| Compound | Case | Theory | Remark | Intensity-weighted harmonic frequency ΣI_iω_i/ΣI_i [cm⁻¹] |
|---|---|---|---|---|
| (101)-oriented alpha-cristobalite SiO2 with 4.9 Q3 Si-OH surface sites per nm² | band of the bend of OH bonded to Si (mixed with the Si-O stretch of OH bonded to Si; motion of the slab's own bonds; the higher in wavenumber of 2 such; 2 modes per cell) at the reacting site before the step O-SiMe3* + MoO2Cl2 → O-MoO2Cl* + SiMe3Cl (earlier: SiMe3(NMe2) binds at O-H and loses NMe2 as HNMe2), 1.6 nm² cell | rev-vdW-DF2 | such values missed their lab check in r2SCAN+rVV10 | 965 |